| crystal | space group | system | functional | remark | result |
|---|---|---|---|---|---|
| substitutional Al on the Ni site at the Σ7(321)[-111] symmetric tilt grain boundary in CsCl-type NiAl | - | with 1.09 solute atoms per square nanometre | RPBE | not checked against measurements | segregation energy at the most favourable site relative to the corresponding bulk NiAl site, negative if bound -0.85 eV |
| aqueous cleavage of the As-O bond of As(OH)2-OAs(OH)2 (a cluster model of the native oxide of a III-V compound of As) by HF | - | with 3 extra explicit water molecules and 1 M etchant, via an associative route other than the lowest route identified | ωB97M-V/C-PCM//B3LYP-D4 | this method missed its lab check | overall free-energy barrier ΔG‡ (25 °C, largest climb from the reactants or any earlier minimum) 73.3 kJ mol⁻¹ |
| rutile tin(IV) oxide | No. 136 | point defect P(Sn), best-case growth conditions for incorporation, μ_P = -1.86 eV and μ_Sn = -0.3 eV with the elemental standard states as zero | r2SCAN with HSE06 band edges + a hydrogenic model with r2SCAN's band mass | not checked against measurements | formation energy at the VBM for charge state 0 3.23 eV |
| substitution of Si by S at the coincidence interface formed by the Si-terminated (111) surface of CoSi2 and the N-terminated (0001) surface of WC-type TaN | - | one solute atom per 0.86 nm², with TaN strained -2.2% and -2.2% to fit a 7:12 surface-cell match at 10.9° rotation | r2SCAN | this method missed its lab check; an idealized interface, with no sites tried inside the TaN; a lower structure may exist; the clean interface may be only metastable; the conductor would break within itself first; the fracture surfaces are metastable | Rice-Wang change in work of separation per solute atom, solute on the CoSi2 fracture surface (negative if embrittling) -1.37 eV; ΔW_sep/A, solute on the CoSi2 fracture surface -0.26 J/m2 |
| NH2/NH-terminated β-Si3N4(0001) (6.0 NH2/nm², 6.0 NH/nm²) | - | etch step (*N)2GeF2 + HF(g) + H2O(g) → (*N)GeF3···*NH + H2O(g) (HF adding across the Ge-N back bond, with H2O as the proton's relay; once the site has reacted with 1 HF; Ge in place of the reacting Si atom; the site also has a dative bond to *NH2), 1.50 nm² slab model | r2SCAN+rVV10 | this method missed its lab check on barriers; a lower adsorbed state, with the proton already passed, may exist | reaction barrier measured from the adsorbed initial state 0.66 eV |
| NiTaB | No. 63 | structure optimized with r2SCAN, axes chosen so that b > a > c | r2SCAN+SOC + Boltzmann transport with a constant mean free path | not checked against measurements | Δρ⊥/ρ0 (orbital, averaged over three axes, Bλ = 100 T·nm) 1.3 %; Δρ⊥/ρ0 (orbital, averaged over three axes, Bλ = 1000 T·nm) 48 %; orbital Δρ∥/ρ0 averaged over three axes at Bℓ = 100 T·nm 0.40 %; orbital Δρ∥/ρ0 averaged over three axes at Bℓ = 1000 T·nm 11 % |
| P on Ta's site in amorphous Ta36Si14N50 | - | mean over sites | RPBE on r2SCAN geometries | not checked against measurements; a learned potential made the glass; only 1 site gave a value; sites were chosen for an easy hop of the host's atom | ΔE‡ for the hop into a neighboring Ta vacancy 1.75 eV |
| wurtzite GaN alloyed with Zn and Si at 8.33% and 8.33% of the cation sites, respectively | - | (0001) layer biaxially strained by +2%, one Ga40Zn4Si4N48 quasirandom cell, no configurational averaging | PBEsol | the same calculation in r2SCAN+rVV10 missed its lab check | optical dielectric constant normal to the c-axis 6.03; ε∞,∥ 6.12 |
| polar orthorhombic (Pca21) ZrO2 with Y on 12.5% of the cation sites and compensating vacancies on 3.12% of the O sites | - | (001) film at +2% biaxial strain, one quasi-random Zr28Y4O62 cell, single domain, axis 1 the long one and 3 along the polarization as counted from fluorite | LDA | not checked against measurements; a more distorted form of the stress-free polar phase is lower | d33,f along the film normal -5.23 pm/V |
| free pair of neutral neon and barium atoms | - | most stable electronic state found within the spin-unrestricted approach | scalar-relativistic r2SCAN | - | ⟨S^2⟩ at 0.6 Å separation 2.15; ⟨S^2⟩ at 0.7 Å separation 0.00; ⟨S^2⟩ at 0.8 Å separation 0.00; ⟨S^2⟩ at 0.9 Å separation 0.00; ⟨S^2⟩ at 1 Å separation 0.00; ⟨S^2⟩ at 1.1 Å separation 0.00 |
| cobalt monoaluminide (CoAl) | No. 221 | tensile loading in the [111] direction, uniaxial stress state | r2SCAN | run without spin, though a magnetic state lies lower at the highest stress | smallest Christoffel matrix eigenvalue ρv² over all directions at 20% tensile strain 20.2 GPa |
| the gas-phase reaction CH3CH2OH + cyclo[OSiH2OSiH2OSiH2OSiH2] → CH3CH2OSiH2OSiH2OSiH2OSiH2OH | - | second reactant: a molecular model of a siloxane ring of four Si; surface modeled: silica | ωB97X-D3(BJ) | - | internuclear distance R(H-O) of the ruptured bond in the reaction product 1.93 angstrom; H–O Mayer bond order in the product (broken bond) 0.04; interatomic distance R(H-O) of the newly created bond in the product 0.97 angstrom; MBO(H–O) for the new bond in the product 0.91; interatomic distance R(Si-O) of the newly created bond in the product 1.65 angstrom; MBO(Si–O) for the new bond in the product 1.08 |